First-principles data

* SrMgAlSn$_2$ intermetallic (space group I$\bar{4}$m2): r2SCAN meta-GGA DOS at E$_F$ with SOC 0.30 per eV per atom
* Pt$_4$Cu$_{15}$Au intermetallic (space group P4/mmm): r2SCAN meta-GGA DOS at E$_F$ with SOC 0.34 per eV per atom
* ScMgHf intermetallic (space group P4/nmm): r2SCAN meta-GGA DOS at E$_F$ with SOC 0.71 per eV per atom, atomization energy per atom with SOC 3.93 eV per atom
* strontium titanium tantalum oxide Sr$_4$Ti$_3$TaO$_{12}$ (space group Im$\bar{3}$m): r2SCAN+U DOS at E$_F$ with SOC 0.15 per eV per atom
* Ag$_{14}$InBi intermetallic (space group P4/mmm): r2SCAN meta-GGA DOS at E$_F$ with SOC 0.30 per eV per atom
* sodium manganese hafnium sulfide Na$_3$Mn$_2$HfS$_6$ (space group C2/m): r2SCAN meta-GGA DOS at E$_F$ with SOC 0.26 per eV per atom, atomization energy per atom with SOC 4.18 eV per atom
* MgAgAu2 (space group I-4m2): r2SCAN meta-GGA DOS at E$_F$ with SOC 0.28 per eV per atom
* K3Np2ZrS6 (space group C2/m): r2SCAN+rVV10 DOS at E$_F$ with SOC 0.30 per eV per atom
* NbMoPt$_4$ intermetallic (space group Pmmm): r2SCAN meta-GGA DOS at E$_F$ with SOC 0.55 per eV per atom
* silver manganese gold bromide Ag$_2$MnAuBr$_6$ (space group R3): r2SCAN+U+rVV10 DOS at E$_F$ with SOC 0.68 per eV per atom
* nickel iridium silicide NiIrSi (space group F$\bar{4}$3m): r2SCAN meta-GGA DOS at E$_F$ with SOC 0.40 per eV per atom, atomization energy per atom with SOC 5.77 eV per atom
* SrTiPt$_2$Zn intermetallic (space group I$\bar{4}$m2): r2SCAN meta-GGA DOS at E$_F$ with SOC 0.80 per eV per atom
* TiPtGa$_2$ intermetallic (space group Cmcm): r2SCAN meta-GGA DOS at E$_F$ with SOC 0.40 per eV per atom
* Sr5Pd2Au (space group I4/mcm): r2SCAN meta-GGA DOS at E$_F$ with SOC 0.64 per eV per atom
* barium bismuth platinum oxide BaBiPtO$_6$ (space group P312): r2SCAN meta-GGA DOS at E$_F$ with SOC 0.53 per eV per atom
* Ti$_4$Rh$_{15}$Sn intermetallic (space group P4/mmm): r2SCAN meta-GGA DOS at E$_F$ with SOC 0.86 per eV per atom
* yttrium hafnium tin nitride Y$_2$Hf$_2$Sn$_2$N (space group I4/mmm): r2SCAN meta-GGA DOS at E$_F$ with SOC 0.70 per eV per atom
* NiPt$_2$Ag intermetallic (space group P4/mmm): r2SCAN meta-GGA DOS at E$_F$ with SOC 0.67 per eV per atom
* HfPdZn (space group Cmcm): r2SCAN meta-GGA DOS at E$_F$ with SOC 0.45 per eV per atom
* Sr$_2$Au$_6$ZnSn intermetallic (space group C2/m): r2SCAN meta-GGA DOS at E$_F$ with SOC 0.30 per eV per atom
* MnAu3 (space group I4/mmm): r2SCAN meta-GGA DOS at E$_F$ with SOC 0.28 per eV per atom
* Rb2InSb2 (space group C2/m): r2SCAN+rVV10 DOS at E$_F$ with SOC 0.25 per eV per atom
* calcium nickel iridium boride Ca$_3$Ni$_6$IrB$_2$ (space group R$\bar{3}$m): r2SCAN meta-GGA DOS at E$_F$ with SOC 0.55 per eV per atom, atomization energy per atom with SOC 4.75 eV per atom
* FeNiPt$_3$ intermetallic (space group C2/c): r2SCAN meta-GGA DOS at E$_F$ with SOC 0.85 per eV per atom, atomization energy per atom with SOC 5.14 eV per atom